Relaxed structures from a DFT study of the aqueous cleavage of the Zr-O bond of Zr(OH)3-OZr(OH)3 (a cluster model of ZrO2) by water; 1 further explicit water, hydrolysis

They can include metastable forms and fragments. Learned potentials proposed many of the starting structures.

The reactants' complex (10 H, 9 O and 2 Zr atoms, singlet), relaxed in B3LYP-D4 in a continuum of water:
21
pbc="F F F"
O 0.098 -1.088 2.002
Zr 0.638 -1.756 0.144
O -0.44 -3.456 0.139
O 2.291 -2.61 -0.625
O -0.402 -0.606 -1.08
Zr -0.932 1.296 -0.98
O 0.614 2.199 0.013
O -0.488 1.943 -2.832
O -1.564 0.879 1.261
O 2.143 0.045 0.404
O -2.892 1.733 -1.124
H -0.986 0.165 1.662
H -1.36 -3.574 0.41
H 3.195 -2.266 -0.624
H 0.493 2.721 0.82
H 0.366 1.93 -3.286
H -2.48 0.591 1.398
H 2.872 0.072 -0.235
H 0.738 -0.781 2.661
H -3.569 1.642 -0.44
H 1.664 0.921 0.314

The products' complex (10 H, 9 O and 2 Zr atoms, singlet), relaxed in B3LYP-D4 in a continuum of water:
21
pbc="F F F"
O -2.351 2.662 0.591
Zr -1.734 0.76 0.356
O -3.448 -0.126 0.684
O 0.245 1.874 -0.014
O -0.738 -0.076 1.93
Zr 2.103 -1.429 -0.419
O 0.557 -1.955 -1.527
O 1.544 -1.479 1.474
O 3.695 -2.597 -0.676
O -1.358 0.002 -1.493
O 2.377 0.538 -0.788
H -3.231 2.853 0.946
H -4.287 -0.525 0.935
H 1.08 1.408 -0.327
H -0.206 -1.322 -1.569
H 0.71 -0.99 1.709
H 3.885 -3.155 -1.445
H -1.109 0.582 -2.228
H -1.259 -0.516 2.618
H 3.006 0.955 -1.395
H 0.52 2.537 0.638
